We ran r2SCAN+rVV10 on U2SnS6 (space group C2/m, #12) and found that its energy separation to the next valence band of the same spin is 0.06 eV.

When NaTlFeBr5 (space group C2/c, #15) is calculated with r2SCAN+U+rVV10, the energy separation to the next valence band of the same spin is 0.00 eV.